Calculated properties

With HSE06, we obtain for TaNb2Mo2W6 (Cm) (-1% biaxial strain in the (100) plane) a theoretical band gap of 0.00 eV.
With PBE0, we obtain for NbY₃O₇ (#63) (+2.4% (001) biaxial strain, out-of-plane dimension fixed) a theoretical band gap of 5.18 eV.
With LAK, we obtain for Hg₃CdSe₄ (#160) a theoretical band gap of 0.00 eV.
Calculations on SnPdTa₆ (#143) with PBEsol+DMFT yield a theoretical band gap of 0.00 eV.
Calculations on NiPtBa₂Sb₂ (#187) with HSE06 yield a theoretical band gap of 0.00 eV.
Calculations on PtHfSr₂O₆ (#225) with r2SCAN yield a theoretical band gap of 2.25 eV.
With HSE06, we obtain for PdPtRu₆ (#225) a theoretical band gap of 0.00 eV.
With AK13, we obtain for Cu₂CaGeS₄ (#121) a theoretical band gap of 2.08 eV.